With AMSET without the carriers' screening of phonons (r²SCAN's bands fitted to HSE06's, with spin-orbit coupling), we obtain for Rb2CuTaTe4 (No. 70) (temperature: 600, bands: hse06, carriers: electrons, doping: 19) an electron mobility at 600 K (AMSET) of 2 cm² V⁻¹ s⁻¹, an electron drift mobility along the second-best axis at T = 600 K from AMSET of 1 cm² V⁻¹ s⁻¹, a Fröhlich scattering fraction for electrons in the impurity-free crystal at 600 K of 98 %, an electron POP scattering rate at 600 K (undoped crystal) of 504.9 per ps, an electron mobility at n = 10¹⁹ cm⁻³ and 600 K (AMSET) of 1 cm² V⁻¹ s⁻¹ and an AMSET n-type conductivity at 600 K for n = 10¹⁹ cm⁻³ of 2 S/cm. With AMSET without the carriers' screening of phonons (r²SCAN's bands fitted to HSE06's, with spin-orbit coupling), we obtain for ZnSiAsP (No. 24) an electron mobility at 600 K (AMSET) of 148 cm² V⁻¹ s⁻¹, a maximum n-type power factor at 600 K (AMSET) of 38.2 μW/(cm K²), an AMSET thermopower at n = 10¹⁹ cm⁻³ and T = 600 K of -363 μV K⁻¹, a maximum figure of merit zT under electron doping at 600 K using an assumed lattice thermal conductivity of 1.21, an electron drift mobility along the second-best axis at T = 600 K from AMSET of 149 cm² V⁻¹ s⁻¹ and an electron POP scattering rate at 600 K (undoped crystal) of 26.1 per ps. With AMSET without the carriers' screening of phonons (r²SCAN's bands fitted to HSE06's, with spin-orbit coupling), we obtain for CuAlTe2 (No. 122) an electron mobility at 600 K (AMSET) of 86 cm² V⁻¹ s⁻¹, a maximum n-type power factor at 600 K (AMSET) of 42.2 μW/(cm K²), an AMSET thermopower at n = 10¹⁹ cm⁻³ and T = 600 K of -413 μV K⁻¹, a maximum figure of merit zT under electron doping at 600 K using an assumed lattice thermal conductivity of 1.20, an electron drift mobility along the second-best axis at T = 600 K from AMSET of 84 cm² V⁻¹ s⁻¹ and an electron POP scattering rate at 600 K (undoped crystal) of 38.5 per ps. With AMSET without the carriers' screening of phonons (r²SCAN's bands fitted to HSE06's, with spin-orbit coupling), we obtain for MgCd3Se4 (No. 121) an electron mobility at 600 K (AMSET) of 102 cm² V⁻¹ s⁻¹, a maximum n-type power factor at 600 K (AMSET) of 3.5 μW/(cm K²), an AMSET thermopower at n = 10¹⁹ cm⁻³ and T = 600 K of -164 μV K⁻¹, a maximum figure of merit zT under electron doping at 600 K using an assumed lattice thermal conductivity of 0.18, an electron drift mobility along the second-best axis at T = 600 K from AMSET of 100 cm² V⁻¹ s⁻¹ and an electron POP scattering rate at 600 K (undoped crystal) of 101.4 per ps. Calculations on As2OS2 (No. 2) with AMSET without the carriers' screening of phonons (r²SCAN's bands fitted to HSE06's, with spin-orbit coupling) yield an electron mobility at 600 K (AMSET) of 8 cm² V⁻¹ s⁻¹, a maximum n-type power factor at 600 K (AMSET) of 5.8 μW/(cm K²), an AMSET thermopower at n = 10¹⁹ cm⁻³ and T = 600 K of -415 μV K⁻¹, a maximum figure of merit zT under electron doping at 600 K using an assumed lattice thermal conductivity of 0.29, an electron drift mobility along the second-best axis at T = 600 K from AMSET of 2 cm² V⁻¹ s⁻¹ and an electron POP scattering rate at 600 K (undoped crystal) of 332.7 per ps. Calculations on Na2AgP (No. 63) with AMSET without the carriers' screening of phonons (r²SCAN's bands fitted to HSE06's, with spin-orbit coupling) yield an electron mobility at 600 K (AMSET) of 44 cm² V⁻¹ s⁻¹, a maximum n-type power factor at 600 K (AMSET) of 11.5 μW/(cm K²), an AMSET thermopower at n = 10¹⁹ cm⁻³ and T = 600 K of -313 μV K⁻¹, a maximum figure of merit zT under electron doping at 600 K using an assumed lattice thermal conductivity of 0.48, an electron drift mobility along the second-best axis at T = 600 K from AMSET of 17 cm² V⁻¹ s⁻¹ and an electron POP scattering rate at 600 K (undoped crystal) of 133.2 per ps. Calculations on Mg4CdSe5 (No. 82) (temperature: 600, bands: hse06, carriers: electrons, doping: 19) with AMSET without the carriers' screening of phonons (r²SCAN's bands fitted to HSE06's, with spin-orbit coupling) yield an electron mobility at 600 K (AMSET) of 61 cm² V⁻¹ s⁻¹, an electron drift mobility along the second-best axis at T = 600 K from AMSET of 61 cm² V⁻¹ s⁻¹, a Fröhlich scattering fraction for electrons in the impurity-free crystal at 600 K of 96 %, an electron POP scattering rate at 600 K (undoped crystal) of 128.3 per ps, an electron mobility at n = 10¹⁹ cm⁻³ and 600 K (AMSET) of 47 cm² V⁻¹ s⁻¹ and an AMSET n-type conductivity at 600 K for n = 10¹⁹ cm⁻³ of 75 S/cm. Calculations on Cu2GaAlS4 (No. 82) with AMSET without the carriers' screening of phonons (r²SCAN's bands fitted to HSE06's, with spin-orbit coupling) yield an electron mobility at 600 K (AMSET) of 122 cm² V⁻¹ s⁻¹, a maximum n-type power factor at 600 K (AMSET) of 5.7 μW/(cm K²), an AMSET thermopower at n = 10¹⁹ cm⁻³ and T = 600 K of -206 μV K⁻¹, a maximum figure of merit zT under electron doping at 600 K using an assumed lattice thermal conductivity of 0.28, an electron drift mobility along the second-best axis at T = 600 K from AMSET of 121 cm² V⁻¹ s⁻¹ and an electron POP scattering rate at 600 K (undoped crystal) of 51.9 per ps. With AMSET without the carriers' screening of phonons (r²SCAN's bands fitted to HSE06's, with spin-orbit coupling), we obtain for Sc2O2S (No. 194) an electron mobility at 600 K (AMSET) of 13 cm² V⁻¹ s⁻¹, a maximum n-type power factor at 600 K (AMSET) of 5.5 μW/(cm K²), an AMSET thermopower at n = 10¹⁹ cm⁻³ and T = 600 K of -365 μV K⁻¹, a maximum figure of merit zT under electron doping at 600 K using an assumed lattice thermal conductivity of 0.27, an electron drift mobility along the second-best axis at T = 600 K from AMSET of 14 cm² V⁻¹ s⁻¹ and an electron POP scattering rate at 600 K (undoped crystal) of 175.5 per ps. With AMSET without the carriers' screening of phonons (r²SCAN's bands fitted to HSE06's, with spin-orbit coupling), we obtain for half-Heusler ScRhTe an electron mobility at 600 K (AMSET) of 56 cm² V⁻¹ s⁻¹, a maximum n-type power factor at 600 K (AMSET) of 63.9 μW/(cm K²), an AMSET thermopower at n = 10¹⁹ cm⁻³ and T = 600 K of -462 μV K⁻¹, a maximum figure of merit zT under electron doping at 600 K using an assumed lattice thermal conductivity of 1.68, an electron drift mobility along the second-best axis at T = 600 K from AMSET of 56 cm² V⁻¹ s⁻¹ and an electron POP scattering rate at 600 K (undoped crystal) of 52.0 per ps. With AMSET without the carriers' screening of phonons (r²SCAN's bands fitted to HSE06's, with spin-orbit coupling), we obtain for Ag2SiSe3 (No. 36) an electron mobility at 600 K (AMSET) of 112 cm² V⁻¹ s⁻¹, an AMSET thermopower at n = 10¹⁹ cm⁻³ and T = 600 K of -177 μV K⁻¹, an electron drift mobility along the second-best axis at T = 600 K from AMSET of 98 cm² V⁻¹ s⁻¹, an electron POP scattering rate at 600 K (undoped crystal) of 78.6 per ps, a Fröhlich scattering fraction for electrons in the impurity-free crystal at 600 K of 93 % and an AMSET n-type PF_best/PF_worst at 600 K and the optimal doping for the best axis of 1.9. Calculations on Ag2Ga2SeS3 (No. 5) with AMSET without the carriers' screening of phonons (r²SCAN's bands fitted to HSE06's, with spin-orbit coupling) yield an electron mobility at 600 K (AMSET) of 109 cm² V⁻¹ s⁻¹, a maximum n-type power factor at 600 K (AMSET) of 4.5 μW/(cm K²), an AMSET thermopower at n = 10¹⁹ cm⁻³ and T = 600 K of -180 μV K⁻¹, a maximum figure of merit zT under electron doping at 600 K using an assumed lattice thermal conductivity of 0.22, an electron drift mobility along the second-best axis at T = 600 K from AMSET of 107 cm² V⁻¹ s⁻¹ and an electron POP scattering rate at 600 K (undoped crystal) of 76.9 per ps. With AMSET, without screening, in r²SCAN with spin-orbit coupling, we obtain for sulvanite-type Cu3VTe4 (temperature: 600, carriers: electrons, doping: 19) an electron mobility at 600 K (AMSET) of 10 cm² V⁻¹ s⁻¹, an AMSET thermopower at n = 10¹⁹ cm⁻³ and T = 600 K of -620 μV K⁻¹ and a maximum n-type power factor at 600 K (AMSET) of 37.5 μW/(cm K²). With AMSET without the carriers' screening of phonons (r²SCAN's bands fitted to HSE06's, with spin-orbit coupling), we obtain for InTe (No. 194) an electron mobility at 600 K (AMSET) of 100 cm² V⁻¹ s⁻¹, a maximum n-type power factor at 600 K (AMSET) of 24.1 μW/(cm K²), an AMSET thermopower at n = 10¹⁹ cm⁻³ and T = 600 K of -331 μV K⁻¹, a maximum figure of merit zT under electron doping at 600 K using an assumed lattice thermal conductivity of 0.88, an electron drift mobility along the second-best axis at T = 600 K from AMSET of 92 cm² V⁻¹ s⁻¹ and an electron POP scattering rate at 600 K (undoped crystal) of 56.9 per ps. Calculations on LiGaTeS (No. 24) with AMSET without the carriers' screening of phonons (r²SCAN's bands fitted to HSE06's, with spin-orbit coupling) yield an electron mobility at 600 K (AMSET) of 30 cm² V⁻¹ s⁻¹, a maximum n-type power factor at 600 K (AMSET) of 9.7 μW/(cm K²), an AMSET thermopower at n = 10¹⁹ cm⁻³ and T = 600 K of -343 μV K⁻¹, a maximum figure of merit zT under electron doping at 600 K using an assumed lattice thermal conductivity of 0.43, an electron drift mobility along the second-best axis at T = 600 K from AMSET of 30 cm² V⁻¹ s⁻¹ and an electron POP scattering rate at 600 K (undoped crystal) of 115.3 per ps. Calculations on YSb3S6 (No. 11) with AMSET without the carriers' screening of phonons (r²SCAN's bands fitted to HSE06's, with spin-orbit coupling) yield an electron mobility at 600 K (AMSET) of 9 cm² V⁻¹ s⁻¹, a maximum n-type power factor at 600 K (AMSET) of 3.4 μW/(cm K²), an AMSET thermopower at n = 10¹⁹ cm⁻³ and T = 600 K of -352 μV K⁻¹, a maximum figure of merit zT under electron doping at 600 K using an assumed lattice thermal conductivity of 0.18, an electron drift mobility along the second-best axis at T = 600 K from AMSET of 9 cm² V⁻¹ s⁻¹ and an electron POP scattering rate at 600 K (undoped crystal) of 300.5 per ps. With AMSET, without screening, in r²SCAN with spin-orbit coupling, we obtain for lambda-LaBO3 (temperature: 600, carriers: electrons, doping: 19) an electron mobility at 600 K (AMSET) of 0.0 cm² V⁻¹ s⁻¹, an AMSET thermopower at n = 10¹⁹ cm⁻³ and T = 600 K of -655 μV K⁻¹ and a maximum n-type power factor at 600 K (AMSET) of 0.3 μW/(cm K²). With AMSET without the carriers' screening of phonons (r²SCAN's bands fitted to HSE06's, with spin-orbit coupling), we obtain for Cu2ZnGeTeS3 (No. 1) (temperature: 600, bands: hse06, carriers: electrons, doping: 19) an electron mobility at 600 K (AMSET) of 159 cm² V⁻¹ s⁻¹, an electron drift mobility along the second-best axis at T = 600 K from AMSET of 156 cm² V⁻¹ s⁻¹, a Fröhlich scattering fraction for electrons in the impurity-free crystal at 600 K of 89 %, an electron POP scattering rate at 600 K (undoped crystal) of 33.7 per ps, an electron mobility at n = 10¹⁹ cm⁻³ and 600 K (AMSET) of 98 cm² V⁻¹ s⁻¹ and an AMSET n-type conductivity at 600 K for n = 10¹⁹ cm⁻³ of 157 S/cm. Calculations on Cu2ZnSiTe2Se2 (No. 5) (temperature: 600, bands: hse06, carriers: electrons, doping: 19) with AMSET without the carriers' screening of phonons (r²SCAN's bands fitted to HSE06's, with spin-orbit coupling) yield an electron mobility at 600 K (AMSET) of 139 cm² V⁻¹ s⁻¹, an electron drift mobility along the second-best axis at T = 600 K from AMSET of 134 cm² V⁻¹ s⁻¹, a Fröhlich scattering fraction for electrons in the impurity-free crystal at 600 K of 90 %, an electron POP scattering rate at 600 K (undoped crystal) of 38.6 per ps, an electron mobility at n = 10¹⁹ cm⁻³ and 600 K (AMSET) of 97 cm² V⁻¹ s⁻¹ and an AMSET n-type conductivity at 600 K for n = 10¹⁹ cm⁻³ of 155 S/cm. Calculations on AlAs with AMSET without the carriers' screening of phonons (r²SCAN's bands fitted to HSE06's, with spin-orbit coupling) yield an electron mobility at 600 K (AMSET) of 123 cm² V⁻¹ s⁻¹, a maximum n-type power factor at 600 K (AMSET) of 26.2 μW/(cm K²), an AMSET thermopower at n = 10¹⁹ cm⁻³ and T = 600 K of -344 μV K⁻¹, a maximum figure of merit zT under electron doping at 600 K using an assumed lattice thermal conductivity of 0.93, an electron drift mobility along the second-best axis at T = 600 K from AMSET of 123 cm² V⁻¹ s⁻¹ and an electron POP scattering rate at 600 K (undoped crystal) of 36.8 per ps. Calculations on AgGa2AsSe2 (No. 119) (temperature: 600, carriers: electrons, doping: 19) with AMSET, without screening, in r²SCAN with spin-orbit coupling yield an electron mobility at 600 K (AMSET) of 547 cm² V⁻¹ s⁻¹, an AMSET thermopower at n = 10¹⁹ cm⁻³ and T = 600 K of -111 μV K⁻¹ and a maximum n-type power factor at 600 K (AMSET) of 6.0 μW/(cm K²). Calculations on BiInS3 (No. 62) (temperature: 600, bands: hse06, carriers: electrons, doping: 19) with AMSET without the carriers' screening of phonons (r²SCAN's bands fitted to HSE06's, with spin-orbit coupling) yield an electron mobility at 600 K (AMSET) of 11 cm² V⁻¹ s⁻¹, an electron drift mobility along the second-best axis at T = 600 K from AMSET of 8 cm² V⁻¹ s⁻¹, a Fröhlich scattering fraction for electrons in the impurity-free crystal at 600 K of 98 %, an electron POP scattering rate at 600 K (undoped crystal) of 263.0 per ps, an electron mobility at n = 10¹⁹ cm⁻³ and 600 K (AMSET) of 10 cm² V⁻¹ s⁻¹ and an AMSET n-type conductivity at 600 K for n = 10¹⁹ cm⁻³ of 16 S/cm. With AMSET without the carriers' screening of phonons (r²SCAN's bands fitted to HSE06's, with spin-orbit coupling), we obtain for chalcopyrite AgInS2 (temperature: 600, bands: hse06, carriers: electrons, doping: 19) an electron mobility at 600 K (AMSET) of 115 cm² V⁻¹ s⁻¹, an electron drift mobility along the second-best axis at T = 600 K from AMSET of 110 cm² V⁻¹ s⁻¹, a Fröhlich scattering fraction for electrons in the impurity-free crystal at 600 K of 93 %, an electron POP scattering rate at 600 K (undoped crystal) of 74.2 per ps, an electron mobility at n = 10¹⁹ cm⁻³ and 600 K (AMSET) of 86 cm² V⁻¹ s⁻¹ and an AMSET n-type conductivity at 600 K for n = 10¹⁹ cm⁻³ of 137 S/cm. Calculations on AlGeTe3 (No. 162) (temperature: 600, carriers: electrons, doping: 19) with AMSET, without screening, in r²SCAN with spin-orbit coupling yield an electron mobility at 600 K (AMSET) of 42 cm² V⁻¹ s⁻¹, an AMSET thermopower at n = 10¹⁹ cm⁻³ and T = 600 K of -446 μV K⁻¹ and a maximum n-type power factor at 600 K (AMSET) of 39.1 μW/(cm K²).